Simulation summary

At the GGA-PBEsol level, the Si solute atom at the (0001) surface of hexagonal Ru [P63/mmc, No. 194] (unreconstructed, with the A step (close-packed, with a square microfacet), on the vicinal (01-19) surface with terraces 10.5 Å wide on average, between A and B steps in turn, one Si per 8.1 Å of step, with Si in place of a top-layer Ru atom in the terrace's middle) (remark: converged only to about 0.04 eV) shows a change in the work function from the clean surface's of -0.02 eV.

According to GGA-PBEsol, the Pb solute atom at the (100) surface of cubic Cu [Fm-3m, No. 225] (unreconstructed, with the step along [011], on the vicinal (9 -1 1) surface with terraces 11.4 Å wide, one Pb per 7.6 Å of step, with Pb attached to the step as an adatom) (remark: converged only to about 0.04 eV) has a change in the work function from the clean surface's of -0.20 eV.